Simulation summary

1. the gas-phase dissociative electron attachment e⁻ + C2H5Cl → C2H5 + Cl⁻, parent molecule: chloroethane: r²SCAN-D4//ωB97X-D3(BJ) (remark: not checked against measurements) thermochemical threshold energy at 0 K -0.16 eV
2. C2H5(ads) → C2H4(ads) + H(ads) on Si-terminated CoSi2(111): harmonic transition-state theory on r²SCAN+rVV10//rev-vdW-DF2 (remark: the same calculation in rev-vdW-DF2 missed its lab check on barriers; the barrier may be too low, as DFT didn't follow the whole path) log10 of the forward rate constant in s⁻¹ (200 °C) 0.6, log10 of the forward rate constant in s⁻¹ (300 °C) 2.6, log10 of the forward rate constant in s⁻¹ (400 °C) 4.0, log10 of the backward rate constant in s⁻¹ (300 °C, per site at unit coverages) 5.1
3. amorphous InGaZnO4, O atom (bonded to 1 In, 1 Ga and 2 Zn; to 1 In and 3 Zn without the defect; 3.86 Å from the defect) at an O vacancy (charge +2; the missing O was bonded to 2 In, 1 Ga and 1 Zn; nearest metals Ga at 2.1 Å, In at 2.4 Å, Zn at 2.6 Å, In at 2.8 Å and Zn at 3.2 Å): LAK on r²SCAN geometries (remark: such values missed their lab check; a learned potential made the glass; includes a lasting rearrangement of the glass) quadrupole coupling C_Q of ¹⁷O 1.67 MHz
4. InCl3 on Si(100)-(2×1) with each dimer atom capped by a single Cl, molecularly adsorbed at 0.85 per nm²: r²SCAN+rVV10 net Bader charge on the adsorbate -0.04 e, vacuum level shift on adsorption 0.59 eV
5. α-Al2O3 in R-3c, interstitial Fe, charge +1, spin 3/2, about Ci symmetry, nucleus: Al with 6 O at 1.84 to 1.98 Å, 3.68 Å from the atom with the most spin, mean of 2 alike: HSE06 (remark: the isotropic part lacks core polarization) isotropic ²⁷Al hyperfine coupling a 2.68 MHz, axial ²⁷Al hyperfine coupling b (A∥ = a + 2b) 0.52 MHz
6. gaseous Ta(GeH3)Cl4, name: tetrachloro(germyl)tantalum: binary-encounter-Bethe (BEB) theory on Hartree-Fock orbitals with an ωB97M-V threshold (remark: not checked against measurements; Hartree-Fock's electronic state may differ from DFT's) electron-impact ionization rate coefficient (Maxwellian electrons, kT = 2 eV) 3.6e-16 m³/s, electron-impact ionization rate coefficient (Maxwellian electrons, kT = 3 eV) 3.4e-15 m³/s, electron-impact ionization rate coefficient (Maxwellian electrons, kT = 5 eV) 2.5e-14 m³/s, electron-impact ionization rate coefficient (Maxwellian electrons, kT = 10 eV) 1.4e-13 m³/s
7. GeSi3 in P-4m2, Al on Ge's site, an ordered alloy: DD-RSH-CAM (remark: may be too deep; this method missed its lab check) transition level above valence band (0/-1) 0.22 eV, transition level below conduction band (0/-1) 0.67 eV
8. CCCCC* → CCCC* + C* on the Ni-terminated δ-Ni2Si(100) surface (b < a < c): harmonic transition-state theory on r²SCAN+rVV10//rev-vdW-DF2 (remark: the same calculation in rev-vdW-DF2 missed its lab check on barriers) log10 of the forward rate constant in s⁻¹ (200 °C) -0.4, log10 of the forward rate constant in s⁻¹ (300 °C) 1.9, log10 of the forward rate constant in s⁻¹ (400 °C) 3.6, log10 of the backward rate constant in s⁻¹ (300 °C, per site at unit coverages) 5.4
9. one N atom filling a monovacancy 1.5 Å beneath the W(100) surface, N does not stay on-site when relaxed: BEEF-vdW on rescaled rev-vdW-DF2 geometries (remark: the same calculation in rev-vdW-DF2 missed its lab check on pure metals; metastable, as a structure with a displaced host atom lies over 1 eV lower) substitution energy (N taken from gaseous NH3 minus 3/2 H2, W returned to solid W) 0.55 eV, segregation energy (from the like site 4.6 Å deep, negative if this site is favored) -2.68 eV
10. wurtzite AlN with La on 33.3% of the cation sites, (0001) film at -2% biaxial strain, one quasi-random Al32La16N48 cell: r²SCAN+rVV10 mean Born effective charge of Al (perpendicular to c) 2.63 e, mean Born effective charge of Al (along c) 2.77 e, mean Born effective charge of La (perpendicular to c) 3.88 e, mean Born effective charge of La (along c) 3.96 e, mean Born effective charge of N (perpendicular to c) -3.05 e, mean Born effective charge of N (along c) -3.16 e
11. exit-channel complex of the gas-phase WOCl4 + CH3 → WOCl3 + CH3Cl abstraction, doublet state: ωB97X-D3(BJ) entropy at 298 K and 1 bar relative to the separated reactants -118.9 J/(mol K), total Hirshfeld charge on the first reactant's atoms -0.17 e, net spin population on the first reactant's atoms 1.00
12. an O vacancy near the interface of amorphous Al2O3 on amorphous InGaZn4O7, 0.1 Å into the amorphous Al2O3 from interface 1: TASK (remark: one site in one model; shallow levels aren't counted; a nearby site is lower; a lower state of another sort isn't counted; a lower structure may be missing) stable charge with the Fermi level at the VBM of amorphous InGaZn4O7 2 e, stable charge with the Fermi level at the CBM of amorphous InGaZn4O7 0.00 e
13. hydrogenated amorphous SiC with 42 atomic percent hydrogen (simulated as Si40C44H60), one NH3 molecule, most stable location in one simulation box, center-to-nearest-atom distance in undisturbed glass: 2.42 Å, shortest H···H contact: 1.77 Å: rev-vdW-DF2 on r²SCAN+rVV10 geometries (remark: not checked against measurements; the glass is a bond-switching model) solution energy (from the free gas, negative if bound) -0.32 eV
14. O_i defect in amorphous Ga-Zn oxide, cation ratio Ga:Zn = 1:2, site forming a peroxide in charge state 0, one O bonded to Ga (1.90 Å) and Zn (2.08 Å), the other to two Zn (1.92 and 1.98 Å): r²SCAN (remark: a learned potential made the glass; not checked against measurements, and a related check on crystals missed; a single hole may be bound too weakly; one site in one model; a lower form of another sort isn't counted) effective correlation energy U -0.64 eV
15. AlCl3 on H-terminated Ge(110), all top-layer Ge dangling bonds capped by H, molecularly adsorbed at 0.74 per nm²: r²SCAN+rVV10 net Bader charge on the adsorbate -0.03 e, vacuum level shift on adsorption 0.78 eV
16. amorphous In-Ga-Zn-O (In:Ga:Zn = 1:2:1), O atom (of a hydroxyl; neighbours In at 2.06 Å (which has 6 O), In at 2.17 Å (6 O); H at 0.985 Å; 0.98 Å from the defect) at interstitial H (charge -1; as a hydroxyl; nearest metals In at 2.5 Å, In at 2.6 Å, In at 2.6 Å, Ga at 2.9 Å and In at 3.0 Å): LAK on r²SCAN geometries (remark: such values missed their lab check; a learned potential made the glass; it may ionize in a larger cell; metals trap two of the electrons, and in HSE06 such forms are almost never as stable as charge +1; includes a lasting rearrangement of the glass; the sign means little, as η is near 1) quadrupole coupling C_Q of ¹⁷O -5.69 MHz, field-gradient asymmetry η 0.98
17. Mo at the (10-13)[1-210] symmetric tilt grain boundary of hcp Ru, solute coverage of one atom per 0.67 nm²: RPBE (remark: the same calculation in r2SCAN missed its lab check) segregation energy from a substitutional site in bulk Ru (negative if bound) (most stable site) -0.23 eV
18. dissociation step *Mo(CH3)Cl3 → *MoCl3 + *CH3 on the (110) facet of Mo: rev-vdW-DF2 (remark: further bonds break past the saddle) Mo-C distance in the transition state (breaking bond) 2.33 Å, magnitude of the transition state's imaginary frequency (rigid slab) 75 cm-1, net Bader charge on the adsorbate in the transition state -1.51 e, zero-point correction to the forward barrier -0.03 eV
19. *MoO(OH)N + *H → *MoON + *H2O over Mo/N-terminated β-phase Mo2N(001): r²SCAN+rVV10//rev-vdW-DF2 (remark: this method puts whole depositions too far uphill) reaction energy (each species adsorbed separately) 1.40 eV
20. cyclo[CCHCHCHCH] adsorbed on N-terminated ε-TaN(10-11): RPBE//rev-vdW-DF2 (remark: the same calculation in rev-vdW-DF2 missed its lab check) formation energy (against CH4(g) and H2(g)) 5.55 eV
21. the gas-phase reaction Ru(C2H5)Cp(CO)2 + Si(NH2)4 → Ru(NHSi(NH2)3)(C2H5)(CO)2 + CpH, second reactant: a molecular model of an amino group; surface modeled: silicon nitride: transition-state theory with Eckart tunneling on r²SCAN-D4//ωB97X-D3(BJ) (remark: not checked against measurements; another of the model's groups binds in the highest saddle, which may lie too low) log10 of the rate constant in cm³ molecule⁻¹ s⁻¹ (100 °C, high-pressure limit) -26.3, log10 of the rate constant in cm³ molecule⁻¹ s⁻¹ (200 °C, high-pressure limit) -24.3, log10 of the rate constant in cm³ molecule⁻¹ s⁻¹ (300 °C, high-pressure limit) -22.9, log10 of the rate constant in cm³ molecule⁻¹ s⁻¹ (400 °C, high-pressure limit) -21.9
22. aq. reaction producing HF + SiH2(OH)(SiH3) from SiH2F(SiH3) + H2O, 1 M undissociated species in pure water, implicit solvent only: PBE0-D3(BJ)/SMD//B3LYP-D4 (remark: checked against only a few measurements; the continuum hydrates HF too weakly) Gibbs energy of reaction at 25 °C 30.2 kJ/mol
23. wurtzite GaN in P63mc, hexagonal, Sc–H complex (Sc_Ga–H_i), net spin moment: 1 μB for charge 0, 0 μB for charge -1: DD-r²SCAN (remark: one charge is never the lowest (negative U); the pair isn't bound at some charges) transition level above valence band (0/-1) 1.81 eV, transition level below conduction band (0/-1) 1.88 eV
24. amorphous In-Ga-Zn oxide (In:Ga:Zn = 1:4:1), O vacancy (charge +1; the missing O was bonded to 3 Ga; nearest metals Ga at 1.8 Å, Ga at 2.4 Å, Ga at 2.8 Å, Ga at 2.9 Å and Ga at 3.1 Å): HSE06 (remark: not checked against measurements; a learned potential made the glass) energy relative to the mean of the two neighbouring charge states (positive if this form is never stable) 1.14 eV
25. dissociative ionization of gas-phase TaCl3Br2 by electron impact to give TaCl2Br2⁺ + Cl + 2e⁻: ωB97M-V//ωB97X-D3(BJ) (remark: not checked against measurements) thermochemical threshold energy at 0 K 10.62 eV
26. near-interface N dangling bond with two Si back bonds for Si3N4 on polar-oriented Al0.25Ga0.75N, 3.3 Å into the amorphous Si3N4 from interface 2, the N face, (000-1), of Al0.25Ga0.75N against Si3N4, total charge +1, reaction: N-H + H on an anion → bare N + H2: HSE06 (remark: one path at one site in one model; the bonds that change differ from those named; an end point may not be fully relaxed; more than one step, with one saddle converged; a lower spin state wasn't relaxed; not checked against measurements) forward barrier 4.35 eV
27. gaseous AlH2(nBu), name: butyldihydridoaluminium: CCSD(T)//ωB97X-D3(BJ) vertical ionization energy 9.65 eV, adiabatic ionization energy 8.65 eV
28. HfZrO4 (hafnium zirconium oxide) in Pc, monoclinic, W incorporated on the Hf sublattice, net spin moment: 0 μB for charge +2, 1 μB for charge +1: HISS mass-weighted displacement ΔQ between the charge states (+2/+1) 1.90 amu^½ Å, largest displacement of an atom between the charge states (+2/+1) 0.14 Å
29. monoclinic HfO2 in P21/c, monoclinic, Cu interstitial, net spin moment: 1 μB for charge +2, 0 μB for charge +1: HISS (remark: such values missed their lab check) relaxation energy (charge +2, from the geometry of charge +1) 2.06 eV, relaxation energy (charge +1, from the geometry of charge +2) 1.57 eV
30. RuAl intermetallic in Pm-3m, cubic, slip along [001] on the (110) plane, 3% out-of-plane compression, with work against the resulting constant stress counted in the energy: RPBE on r²SCAN geometries (remark: not checked against measurements; the true top may lie between two points) unstable stacking fault energy (also relaxed sideways) 1125 mJ/m²
31. OSG (SiCOH) with two methyl groups per three Si atoms (modeled as Si27C18O45H54), reaction Si-O + H2S → Si-SH + H-O of one molecule with one Si-O bond, molecular precursor state at one 126° Si–O–Si bridge selected for a low transition state, bond to be broken 1.63 Å, 4 O on the attacked Si, 2 Si on the leaving O: r²SCAN+rVV10 (remark: the glass is a bond-switching model) distance from the attacked Si to the leaving O 1.63 Å, distance from the attacked Si to the molecule's S 3.98 Å, distance from the molecule's S to the transferred H 1.34 Å, distance from the leaving O to the transferred H 2.37 Å
32. *CHNH2 → *CNH2 + *H on theta-CuAl2(001) (Al-terminated): harmonic transition-state theory on rev-vdW-DF2 (remark: this method missed its lab check on barriers) log10 of the forward rate constant in s⁻¹ (200 °C) -2.7, log10 of the forward rate constant in s⁻¹ (300 °C) 0.3, log10 of the forward rate constant in s⁻¹ (400 °C) 2.4, log10 of the backward rate constant in s⁻¹ (300 °C, per site at unit coverages) 10.0